## CaBe11Se12 (P-31m)
HSE06 results
volume: 15.9 Å³/atom

## NiPtGeSi (P21/m), (102) face, no spin
r2SCAN results
surface energy: 1.36 J/m2